1. monoclinic GaAlO3 (space group Cm), +0.75% biaxial strain in the (001) plane: DFT (PBEsol) longest distance from O to its first shell of neighbours 2.056 Å, strain normal to the (001) plane -0.435 %
2. orthorhombic ordered Zr0.75Hf0.25O2 (space group Amm2), -0.75% biaxial strain in the (001) plane: DFT (PBEsol) longest distance from O to its first shell of neighbours 2.071 Å, strain normal to the (001) plane 0.323 %
3. monoclinic TaNb2AsO10 (space group Pm), at 2.5 GPa: DFT (PBE) longest distance from O to its first shell of neighbours 1.936 Å, change in volume -10.47 %
4. monoclinic As4SeO (space group Pc), at 2 GPa: rev-vdW-DF2 longest distance from O to its first shell of neighbours 1.731 Å, change in volume -4.742 %
5. orthorhombic ditantalum pentoxide (space group Pmm2), +1% biaxial strain in the (001) plane: DFT (PBE) longest distance from O to its first shell of neighbours 2.143 Å, strain normal to the (001) plane -0.578 %
6. shcherbinaite (divanadium pentoxide), +1% biaxial strain in the (100) plane: DFT (PBEsol) longest distance from O to its first shell of neighbours 2.044 Å, strain normal to the (100) plane -0.584 %
7. Hf3Zr3O2 (space group C2), +1% biaxial strain in the (001) plane: DFT (PBEsol) longest distance from O to its first shell of neighbours 2.270 Å, strain normal to the (001) plane -0.734 %
8. orthorhombic ordered Hf0.5Ti0.5O2 (space group Pmmm), -1.5% uniaxial strain along [010]: DFT (r2SCAN) longest distance from O to its first shell of neighbours 2.056 Å, mean transverse strain 0.213 %
9. monoclinic zinc metagermanate (space group C2/c), +3.6% uniaxial strain along [001]: DFT (PBE) longest distance from O to its first shell of neighbours 2.034 Å, mean transverse strain 2.012 %
10. orthorhombic diniobium pentoxide (space group Cmmm), -0.8% uniaxial strain along [100]: DFT (PBEsol) longest distance from O to its first shell of neighbours 2.221 Å, mean transverse strain 0.266 %
11. NbMoO5 (space group Amm2), at 2 GPa: DFT (PBE) longest distance from O to its first shell of neighbours 2.089 Å, change in volume -1.101 %
12. MgZn6O7 (space group Cm), +0.5% biaxial strain in the (001) plane: DFT (PBE) longest distance from O to its first shell of neighbours 2.012 Å, strain normal to the (001) plane -0.624 %
13. monoclinic ordered Zr0.25Ti0.75O2 (space group P2), +0.8% uniaxial strain along [001]: DFT (r2SCAN) longest distance from O to its first shell of neighbours 2.200 Å, mean transverse strain -0.245 %
14. orthorhombic HfSnGe2O8 (space group Cmm2): DFT (PBEsol) longest distance from O to its first shell of neighbours 2.080 Å
15. BaSrTa2O6 (space group Amm2): DFT (PBE) longest distance from O to its first shell of neighbours 2.114 Å
16. α-anhydrous cadmium sulfate, +1.5% biaxial strain in the (001) plane: DFT (PBE) longest distance from O to its first shell of neighbours 1.513 Å, strain normal to the (001) plane -1.359 %
17. orthorhombic ordered Sn0.25Si0.75O2 (space group Cmmm), +1% biaxial strain in the (001) plane: DFT (PBE) longest distance from O to its first shell of neighbours 2.206 Å, strain normal to the (001) plane -0.543 %
18. monoclinic InGaO3 (space group Cm), -1% uniaxial strain along [010]: DFT (PBE) longest distance from O to its first shell of neighbours 2.215 Å, mean transverse strain 0.275 %
19. orthorhombic monostrontium ruthenate, -2% uniaxial strain along [001]: DFT (PBEsol) longest distance from O to its first shell of neighbours 1.987 Å, mean transverse strain 0.783 %
20. orthorhombic BaSrHfTiO6 (space group Pmmm): DFT (PBEsol) longest distance from O to its first shell of neighbours 2.069 Å
21. orthorhombic Ge3HfO8 (space group Immm), +1.5% uniaxial strain along [010]: DFT (PBEsol) longest distance from O to its first shell of neighbours 2.041 Å, mean transverse strain -0.260 %
22. LiGeTaO5 (space group C2/c), -1.2% uniaxial strain along [010]: DFT (PBEsol) longest distance from O to its first shell of neighbours 1.973 Å, mean transverse strain 0.227 %
23. monoclinic ZnI2O6 (space group P21), -1.5% biaxial strain in the (001) plane: DFT (r2SCAN) longest distance from O to its first shell of neighbours 2.112 Å, strain normal to the (001) plane 1.137 %
24. ZrO2 (space group Pca21): DFT (PBEsol) longest distance from O to its first shell of neighbours 2.251 Å
25. Pb3HfNb2O9 (space group Cmmm): DFT-LDA longest distance from O to its first shell of neighbours 2.050 Å
26. orthorhombic SnSi2O6 (space group C222), +1% uniaxial strain along [010]: DFT (PBEsol) longest distance from O to its first shell of neighbours 1.623 Å, mean transverse strain -0.325 %
27. Ca2FeMoO6 (space group P21/c), +3% biaxial strain in the (010) plane: DFT (PBEsol) (remark: doubtful) longest distance from O to its first shell of neighbours 1.972 Å, strain normal to the (010) plane -3.010 %
28. monoclinic GeSiSb2O (space group Cc), -1% uniaxial strain along [001]: DFT (PBEsol) longest distance from O to its first shell of neighbours 1.869 Å, mean transverse strain -0.606 %
29. monoclinic ScInGa2O6 (space group Cm), +2% biaxial strain in the (001) plane: DFT (PBE) longest distance from O to its first shell of neighbours 2.271 Å, strain normal to the (001) plane -1.552 %
30. monoclinic TiSi2O6 (space group C2), +1% biaxial strain in the (100) plane: DFT (PBEsol) longest distance from O to its first shell of neighbours 1.806 Å
31. β-Zn2V2O7 (space group C2/m), at 6 GPa: DFT (PBE) longest distance from O to its first shell of neighbours 1.757 Å, change in volume -8.400 %
32. titanium(IV) oxide-II (space group Pbcn), +3% biaxial strain in the (010) plane: DFT (PBE) longest distance from O to its first shell of neighbours 2.110 Å, strain normal to the (010) plane -2.820 %